Computed values

NbPd₆Zn (space group #123), neutral missing palladium atom (v_Pd) (next to 4 Nb and 8 Pd), calculated in a cell of 32 atoms by r²SCAN => mean density of states in a window of roughly ±0.4 eV centred on EF 0.435 states/eV per atom
Mg₃Hf₃Zr (space group #176) by r²SCAN => mean density of states in a window of roughly ±0.4 eV centred on EF 0.793 states/eV per atom
VPt14Zn (space group P4/mmm) by GGA-PBEsol => mean density of states in a window of roughly ±0.4 eV centred on EF 1.093 states/eV per atom
monoclinic RhBi₂ by mBEEF => mean density of states in a window of roughly ±0.4 eV centred on EF 0.325 states/eV per atom